At the DFT (LDA) level, substitutional Ta on the Mo site in NbMoSi₂C₄ (P3m1, trigonal) (substituted fraction x = 1/4) shows a density of states within about 0.4 eV of the Fermi level of 0.424 states/eV per atom. According to MVS, a neutral Ga vacancy (site 5 of 6) in Ga6N5As (Cm) (24-atom cell) (remark: doubtful: a label or description may not fit the structure that was computed) has a density of states within about 0.4 eV of the Fermi level of 0.113 states/eV per atom.